With optB88-vdW//r2SCAN+rVV10, we obtain for the reaction Ru(CO)3(tmm·H)* + H2 → Ru(CO)2(tmm·H)(H2)* + CO on Si(100)-(2×1), with one H on each dimer atom, carrying the product of Si-H* + Ru(tmm)(CO)3 → Si-Ru(CO)3(tmm·H)* (1.18 nm² supercell) (remark: not checked against measurements; from a constrained structure, not a true saddle; the precursor's own reaction is doubtful) an activation barrier (from the adsorbed state) of 1.27 eV and a transition-state energy (relative to the separated reactants) of 1.22 eV. With rev-vdW-DF2//r2SCAN+rVV10, we obtain for the reaction Mo(NtBu)2(NMe2)* + H2 → MoH(NtBu)2* + HNMe2 on β-Si3N4(0001) with 6.0 OH and 6.0 NH per nm², carrying the product of O-H* + Mo(NtBu)2(NMe2)2 → O-Mo(NtBu)2(NMe2)* + HNMe2 (1.50 nm² supercell) (remark: not checked against measurements; the adsorbed and transition states count from slightly different forms of the surface; the precursor's own reaction is doubtful; the reference surface relaxed to a lower form; the slab has a lower form) an activation barrier (from the adsorbed state) of 1.51 eV. With HSE06-D3(BJ)//r2SCAN+rVV10, we obtain for the reaction Mo(CO)6 → MoC6O6* (in which the surface's O-H bond parts) on hydroxylated monoclinic HfO2(-111), with 2.3 terminal OH and 2.3 bridging OH per nm² (1.31 nm² cell) (remark: r2SCAN+rVV10 missed its lab check on barriers) an activation barrier (from the adsorbed state) of 0.68 eV and a transition-state energy (relative to the separated reactants) of -0.30 eV. With optB88-vdW//r2SCAN+rVV10, we obtain for the reaction [C6H5N]H* + AlH3(NMe3) → [C6H5N]AlH2(NMe3)* + H2 (AlH3(NMe3) = trihydrido(trimethylamine)aluminium) at a full inhibitor layer of aniline (bound by aniline → C6H6N* + ½ H2; 4.5 per nm²) on TiN(100) (clean surface) (1.78 nm² supercell) (remark: not checked against measurements; its electronic state is in doubt) an activation barrier (from the adsorbed state) of 2.32 eV. Calculations on the reaction Ge-H* + MoF6 → Ge-MoF5* + HF on (2×1)-reconstructed Si0.5Ge0.5(100) with each dimer atom capped by one H (1.22 nm² supercell) with HSE06-D3(BJ)//r2SCAN+rVV10 (remark: r2SCAN+rVV10 missed its lab check on barriers; a higher saddle may lie on the way; an electron probably moves on adsorption; its electronic state is in doubt; one random arrangement of the alloy; the path was followed in a higher electronic state) yield an activation barrier (from the adsorbed state) of 1.43 eV. Calculations on the reaction Ru(C6H6)(chd·H)* + H2 → RuH(C6H6)* + chd·H2 on amorphous WO3 with 4.1 OH per nm² (a model of tungsten's native oxide), carrying the product of O-H* + Ru(C6H6)(chd) → O-Ru(C6H6)(chd·H)* (1.46 nm² supercell) with r2SCAN+rVV10 (remark: not checked against measurements; a lower path may exist; one patch of a glass that a learned potential made) yield an activation barrier (from the adsorbed state) of 0.62 eV and a transition-state energy (relative to the separated reactants) of 0.54 eV. Calculations on the reaction Ru(EtCp)2 → C14H17Ru* + H* (by C-H scission; Ru(EtCp)2 = bis(ethylcyclopentadienyl)ruthenium) at a full inhibitor layer of bis(dimethylamino)dimethylsilane (bound by SiMe2(NMe2)2 + H* → SiC4H12N* + C2H7N; 2.0 per nm²), less one molecule per cell, on amorphous MoO3 with an OH density of 4.1 nm⁻², as a model of native Mo oxide (1.46 nm² supercell) with rev-vdW-DF2//r2SCAN+rVV10 (remark: not checked against measurements; from a constrained structure, not a true saddle; one patch of a glass that a learned potential made; the adsorbed precursor is ionized, so this holds only at about one per cell) yield an activation barrier (from the adsorbed state) of 1.39 eV. Calculations on the reaction [C4H9S]* + AlEt3 → Et* + [C4H9S]AlEt2 (AlEt3 = triethylaluminium) at a full inhibitor layer of butanethiol (bound by BuSH → C4H9S* + ½ H2; 6.1 per nm²) on bare Cu(111) slab (1.48 nm² supercell) with optB88-vdW//r2SCAN+rVV10 (remark: not checked against measurements; a higher saddle may lie on the way; a surface atom is drawn up, over an unknown barrier; an inhibitor lifts off the surface, over an unknown barrier; an unconfirmed saddle) yield an activation barrier (from the adsorbed state) of 1.78 eV. With HSE06-D3(BJ)//r2SCAN+rVV10, we obtain for the reaction Mo(PhEt)(PhEt·H)* + H2 → MoH(PhEt)* + PhEt·H2 on amorphous TiO2 with 4.1 OH per nm², carrying the product of O-H* + Mo(PhEt)2 → O-Mo(PhEt)(PhEt·H)* (1.46 nm² cell) (remark: not checked against measurements; a lower path may exist; one patch of a glass that a learned potential made; other bonds change too; the precursor's own reaction is doubtful) an activation barrier (from the adsorbed state) of 0.85 eV and a transition-state energy (relative to the separated reactants) of 0.73 eV. Calculations on the reaction C3H9OSi* + H* → C3H10OSi at a full inhibitor layer of (dimethylamino)trimethylsilane (bound by SiMe3(NMe2) + H* → SiC3H9* + C2H7N; 2.8 per nm²) on w-CoO(0001) with a bridging OH density of 5.7 × 10¹⁴ cm⁻² (Co native oxide model) (1.40 nm² supercell) with rev-vdW-DF2//r2SCAN+rVV10 (remark: r2SCAN+rVV10 missed its lab check on layers' densities and losses; the saddle may be that of another motion; this method nearly closes the oxide's gap) yield an activation barrier of 0.87 eV. Calculations on the reaction C4H11Si* → C4H9* + H2Si* at a full inhibitor layer of butylsilane (bound by SiH3(nBu) → SiC4H11* + ½ H2; 4.7 per nm²) on bare W(110) (1.48 nm² cell) with rev-vdW-DF2//r2SCAN+rVV10 (remark: r2SCAN+rVV10 missed its lab check on layers' densities and losses; a higher saddle may lie on the way) yield an activation barrier of 2.04 eV. With HSE06-D3(BJ)//r2SCAN+rVV10, we obtain for the reaction [C6H6N]* + WOCl4 → Cl* + [C6H6N]WOCl3 at a full inhibitor layer of aniline (bound by aniline + OH* → C6H6N* + H2O; 4.5 per nm²), less one molecule per cell, on amorphous Al2O3 film surface with an areal OH density of 7.2/nm² (1.11 nm² supercell) (remark: not checked against measurements; from a constrained structure, not a true saddle; its electronic state is in doubt; one patch of a glass that a learned potential made; the slab has a lower form) an activation barrier (from the adsorbed state) of 0.89 eV. With rev-vdW-DF2//r2SCAN+rVV10, we obtain for the reaction MoO2Cl2 → MoO2Cl2* (between the inhibitors) at a full inhibitor layer of hexanethiol (bound by HexSH → C6H13S* + ½ H2; 5.9 per nm²), less one molecule per cell, on bare Mo(110) (1.54 nm² cell) (remark: not checked against measurements; the adsorbed precursor is ionized, so this holds only at about one per cell; the inhibitors move aside, over an unknown barrier; the reference layer relaxed to a lower form; the top may be a constrained point on the way into the layer) an activation barrier (from the adsorbed state) of 0.71 eV. With r2SCAN+rVV10, we obtain for the reaction Mo(NtBu)2(NMe2)* + H2 → MoH(NtBu)2* + HNMe2 on amorphous Ta2O5 with 4.7 OH per nm², carrying the product of O-H* + Mo(NtBu)2(NMe2)2 → O-Mo(NtBu)2(NMe2)* + HNMe2 (1.27 nm² cell) (remark: not checked against measurements; one patch of a glass that a learned potential made; the reference surface relaxed to a lower form; the slab has a lower form) an activation barrier (from the adsorbed state) of 1.12 eV, a transition-state energy (relative to the separated reactants) of 1.05 eV, a reaction energy (from the separated reactants to the adsorbed products) of -0.44 eV, a reaction energy (from the separated reactants to the separated products) of 0.88 eV and a desorption energy of the gaseous product of 1.32 eV. With r2SCAN+rVV10, we obtain for the reaction Ru(chd)(CO)3 → Ru(CO)3* + chd* (Ru(chd)(CO)3 = tricarbonyl(1,3-cyclohexadiene)ruthenium) on bare Co(0001) (0.84 nm² cell) (remark: this method missed its lab check on barriers; from a constrained structure, not a true saddle) an activation barrier (from the adsorbed state) of 0.93 eV and a transition-state energy (relative to the separated reactants) of -1.89 eV. Calculations on the reaction C2H5O* + H2O → EtOH + OH* at a full inhibitor layer of ethanol (bound by EtOH → C2H5O* + H*; 5.1 per nm²) on clean C54-TiSi2(001) (1.57 nm² supercell) with r2SCAN+rVV10 (remark: this method missed its lab check on layers' densities and losses; a barrierless path may exist; the reference surface relaxed to a lower form; the saddle may be that of another motion; the slab has a lower form; the surface rearranged as it relaxed) yield an activation barrier (from the adsorbed state) of 0.17 eV and a transition-state energy (relative to the separated reactants) of -0.30 eV.